DFT results

With r2SCAN+rVV10//PBE0-D3(BJ), we obtain for the gas-phase reaction Ru(CO)5 → Ru(CO)4 + CO (remark: the same calculation in ωB97M-V missed its lab check) an enthalpy change for the reaction at 298 K of 147.4 kJ mol⁻¹. Calculations on the gas-phase reaction Ru(chd)(CO)2 + Si(OH)(CH3)(OSiH3)2 → RuH(OSi(CH3)(OSiH3)2)(chd)(CO)2 (second reactant: a molecular model of a silanol beside a methyl; surface modeled: a low-k organosilicate; chd: 1,3-cyclohexadiene) with ωB97M-V//ωB97X-D3(BJ) (remark: not checked against measurements; the new group bends back onto the metal, which a surface may not allow) yield a molar reaction enthalpy Δ_rH at T = 298 K of -62.6 kJ mol⁻¹, a ΔG_r at 1 bar and 100 °C of 23.7 kJ mol⁻¹, a ΔG_r at 1 bar and 200 °C of 46.8 kJ mol⁻¹, a ΔG_r at 1 bar and 300 °C of 69.8 kJ mol⁻¹ and a ΔG_r at 1 bar and 400 °C of 92.7 kJ mol⁻¹. With ωB97M-V//ωB97X-D3(BJ), we obtain for the gas-phase reaction between MoOCl₃ and H₂O yielding the addition product Mo(OH)₂Cl₃ (remark: not checked against measurements) a molar reaction enthalpy Δ_rH at T = 298 K of 2.0 kJ mol⁻¹, a ΔG_r at 1 bar and 100 °C of 60.9 kJ mol⁻¹, a ΔG_r at 1 bar and 200 °C of 76.3 kJ mol⁻¹, a ΔG_r at 1 bar and 300 °C of 91.3 kJ mol⁻¹ and a ΔG_r at 1 bar and 400 °C of 106.1 kJ mol⁻¹. Calculations on the gas-phase reaction IrCl(CO)2 + SiH4 → IrH(CO)2 + SiH3Cl with ωB97M(2)//PBE0-D3(BJ) (remark: not checked against measurements) yield a ΔH(298 K) of reaction of 38.6 kJ mol⁻¹.